{"formula": "zinc blende indium phosphide", "sg": "No. 216", "case": "O_{P}–Si_{In} pair, charge +2, Cs symmetry, atom: the defect's Si, with 1 O and 3 P as neighbours", "xc": "r²SCAN", "remark": "the defect has a further local mode, which wasn't calculated", "Einstein frequency along the stiffest axis (all other atoms fixed) [cm-1]": 569, "Einstein wavenumber along the intermediate principal axis (all other atoms fixed) [cm-1]": 354, "ν̃_E (softest axis, all other atoms fixed) [cm-1]": 324}
{"formula": "In-N bond breaking by H3PO4(aq) in InN modeled as an In(OH)2(H2O)-NH2 cluster", "case": "3 added explicit waters, c(etchant) = 1 mol/L, via initial addition of the new group to the metal", "xc": "LC-ωPBE-D3(BJ)/SMD//B3LYP-D4", "remark": "this method missed its lab check; the metal has fewer neighbors than in many solids, so may react far more easily than its film; the metal may hold too few waters; ωB97M-V's barriers on metals are below measured ones", "lg(k/s⁻¹) per bond from Eyring theory at 25 °C and c(etchant) = 1 mol/L": 2.4}
{"formula": "diamond-cubic Ge", "sg": "Fd-3m", "case": "vacancy of Ge next to interstitial F, in its lowest form at each charge", "xc": "HSE", "remark": "the spin is unsure", "(0/-) CTL above the VBM [eV]": 0.30, "dε(0/-1)/dP, referenced to the VBM [meV/GPa]": 13, "pressure coefficient of E_C − ε(0/-1) [meV/GPa]": 38}
{"formula": "Te-doped β-Ga2O3 (C2/m, 4.17% of Ga sites substituted, 1.6×10²¹ cm⁻³)", "case": "neutral impurity under periodic boundary conditions, site surrounded by 6 O, site-symmetry group m (C_s), cell held at the undoped r2SCAN lattice, without spin-orbit coupling", "xc": "HSE06 on r2SCAN geometries", "remark": "not checked against measurements; another form is close in energy, and other methods may prefer it", "calculated average energy above E_v of the dopant-induced gap band in the minority-spin channel [eV]": 1.58, "calculated onset of the impurity band in the gap (minority spin, VBM set to zero) [eV]": 1.32, "calculated top of the spin-down (minority) in-gap impurity band, referenced to the valence band top [eV]": 1.67, "in-gap impurity band (IB) occupancy for minority spin [%]": 100, "Te-projected weight of the in-gap impurity band (minority spin) [%]": 27, "proportion of the impurity-induced minority-spin gap states on the tellurium atom's nearest neighbours [%]": 60}
{"formula": "graphene-supported Mo_6 cluster", "case": "best structure from the search, no reaction with the substrate", "xc": "GGA-PBEsol", "remark": "the same calculation in r2SCAN+rVV10 missed its lab check", "energy gain per atom on clustering of isolated adatoms (positive if clustering is favorable) [eV]": 3.42}
{"formula": "a-InGaO (In:Ga = 1:5)", "case": "O atom (bonded to 3 Ga at 1.84 to 2.14 Å), quenched, defect-free, sample ID 3", "xc": "r2SCAN with semicore states", "remark": "such values missed their lab check; a learned potential made the glass; the sign means little, as η is near 1", "¹⁷O quadrupole coupling constant (C_Q) [MHz]": 3.56}
{"formula": "cubic copper(I) iodide", "sg": "No. 216", "case": "fully relaxed (111)[1-10] shear deformation", "xc": "r²SCAN", "strain energy at 1.4% shear strain [meV atom⁻¹]": 0.2, "strain energy at 3.5% shear strain [meV atom⁻¹]": 1.2, "strain energy at 7% shear strain [meV atom⁻¹]": 4.8, "strain energy at 10.5% shear strain [meV atom⁻¹]": 10.7, "strain energy at 14% shear strain [meV atom⁻¹]": 18.8, "strain energy at 17.5% shear strain [meV atom⁻¹]": 29.0}
{"formula": "amorphous Ga-Zn oxide (Ga:Zn = 1:1)", "case": "Zn atom (bonded to 4 O at 1.95 to 2.05 Å) (the lower in coupling of 2 such), defect-free, quenched sample 5", "xc": "r2SCAN with semicore states", "remark": "such values missed their lab check; a learned potential made the glass", "⁶⁷Zn quadrupole coupling constant (C_Q) [MHz]": 14.6}
{"formula": "cubic rhodium", "sg": "No. 225", "case": "Ru_Rh-O_i pair, supercell: 108 sites, separation: 1.91 Å, shared host neighbors: none, Rh neighbors of O: 3", "xc": "r²SCAN", "remark": "not checked against measurements", "binding energy of the complex (positive if association is favoured) [eV]": 0.140}
{"formula": "amorphous indium gallium zinc oxide with an atomic ratio of In:Ga:Zn = 3:1:1", "case": "O atom (bonded to 2 In and 1 Zn; 3.28 Å from the defect) at an O vacancy holding one H (charge +1; as H on metal; the missing O was bonded to 2 In and 2 Zn; nearest metals Zn at 1.9 Å, Zn at 1.9 Å, In at 2.1 Å, In at 2.5 Å and Zn at 3.7 Å)", "xc": "r²SCAN", "remark": "such values missed their lab check; a learned potential made the glass", "¹⁷O quadrupole coupling constant (C_Q) [MHz]": 3.54, "EFG tensor asymmetry": 0.38}
{"formula": "oxidation of the Si–H bond in the silicon cluster model SiH(SiH3)(OH)–H by HO2⁻ in aqueous solution", "case": "multistep oxidation in 1 M etchant with 3 extra explicit solvent waters", "xc": "ωB97M-V/SMD//B3LYP-D4", "remark": "this method missed its lab check; probably too high, as this functional overestimates saddles with a long O-O bond", "Δ‡G at 25 °C (greatest increase from the reactants or any preceding local minimum) [kJ mol⁻¹]": 60.9, "lg(k/s⁻¹) per bond from Eyring theory at 25 °C and c(etchant) = 1 mol/L": 2.1, "log k_2 (Eyring, per bond, k_2 in M⁻¹ s⁻¹, 25 °C, infinite dilution)": 3.5}
{"formula": "hafnon (hafnium silicate)", "case": "P_{Si}–P_{Si} pair, charge -1, spin 1/2, about C1 symmetry, nucleus: Hf with 8 O at 2.11 to 2.34 Å, 3.78 Å from the atom with the most spin", "xc": "r2SCAN on HSE06 geometries", "remark": "this charge is never the stable one; the isotropic part lacks core polarization", "A_iso(¹⁷⁷Hf) [MHz]": 10.9, "dipolar ¹⁷⁷Hf hyperfine coupling constant T (A∥ = a_iso + 2T) [MHz]": 1.05}
{"formula": "periclase (magnesium oxide)", "case": "Al_{Mg}–N_{O} pair, charge +1, spin 1/2, about C2v symmetry, nucleus: N with 1 Al at 1.98 Å and 5 Mg at 2.15 to 2.24 Å, part of the defect and with the most spin", "xc": "DD-PBE0 on HSE06 geometries", "¹⁴N Fermi contact hyperfine constant [MHz]": 14.6, "dipolar hyperfine coupling T of ¹⁴N (A∥ = A_iso + 2T) [MHz]": 36.5, "¹⁴N nuclear quadrupole coupling constant [MHz]": 6.64, "net spin within the atom's Voronoi cell [electrons]": 0.799}
{"formula": "bare monoclinic-phase ZrO2 (-111) substrate", "case": "surface O atom (bonded to 2 Zr, and to Mo of the adsorbate; 0.1 Å above the adsorbate-free surface's top heavy atom) beside intact adsorbed MoOCl4, areal coverage of 0.75 per square nanometer", "xc": "HSE06 ΔSCF on r2SCAN+rVV10 geometries", "remark": "its lab check passed, but had no case like this; partly dissociated, with a bond stretched by over 18%", "binding energy E_b of the oxygen 1s level with respect to the vacuum level of the surface without adsorbates (calibrated to one measured line) [eV]": 536.05, "ΔBE(O 1s) vs. the substrate peak [eV]": 0.88}
{"formula": "O atom in an interstitial position near the boundary between orthorhombic Hf0.5Zr0.5O2(100) and amorphous SiO2", "case": "0.2 Å into the orthorhombic Hf0.5Zr0.5O2 from interface 1, bonded to 1 Hf + 2 Zr at charge +1, bonded to 1 Hf + 2 Zr at charge -2", "xc": "HSE", "remark": "one site in one model; a metastable level; the defect moves or rebonds away from this site; this method missed its lab check; includes rebonding", "configuration coordinate displacement ΔQ for the 0/-1 transition [amu^½ Å]": 12.1}
{"formula": "hexagonal cobalt", "sg": "No. 194", "case": "cleavage fracture on (01-12) planes, cleaved between atomic layers spaced 0.97 Å apart", "xc": "GGA-PBEsol", "cohesive stress at a rigid separation of 1.4 Å [GPa]": 23.2, "cohesive stress at a rigid separation of 1.9 Å [GPa]": 13.8, "cohesive stress at a rigid separation of 2.6 Å [GPa]": 5.83, "cohesive stress at a rigid separation of 3.6 Å [GPa]": 1.22}